DFT results

formula  theory  remark  result
lead bromide (001) on an indium phosphide (111)A substrate, fit 2  r²SCAN+rVV10 with HSE06 band edges  -  hole barrier from PbBr2 into InP -1.82 eV; electron barrier from InP into PbBr2 0.314 eV
aluminum nitride (10-10) on a magnesium tungstate (010) substrate  r²SCAN+rVV10 with HSE06 band edges  -  hole barrier from AlN into MgWO4 2.40 eV; electron barrier from MgWO4 into AlN 3.23 eV
I4/mmm Nd2O2Te(103) on F-43m GaAs(110)  r²SCAN+rVV10 with HSE06 band edges  4f levels left out  hole barrier from Nd2O2Te into GaAs -0.239 eV; electron barrier from GaAs into Nd2O2Te 0.628 eV
indium(I) iodide (010) on a tungsten diselenide (0001) substrate  r²SCAN+rVV10 with HSE06 band edges  -  hole barrier from InI into WSe2 0.373 eV; electron barrier from WSe2 into InI 0.374 eV
indium antimonide (110) on a cubic gallium nitride (110) substrate  r²SCAN+rVV10 with HSE06 band edges  -  hole barrier from InSb into GaN 1.82 eV
P4/nmm BaHBr(001) on Fd-3m Ge(100)  r²SCAN+rVV10 with HSE06 band edges  -  hole barrier from BaHBr into Ge -2.40 eV; electron barrier from Ge into BaHBr 1.01 eV
lead selenide (110) on a praseodymium aluminate (11-20) substrate, fit 2  r²SCAN+rVV10 with HSE06 band edges  4f levels left out  hole barrier from PbSe into PrAlO3 2.87 eV; electron barrier from PrAlO3 into PbSe -2.27 eV
Ia-3 AgSbF6(110) on F-43m InSb(110)  r²SCAN+rVV10 with HSE06 band edges  -  hole barrier from AgSbF6 into InSb -2.75 eV; electron barrier from InSb into AgSbF6 0.497 eV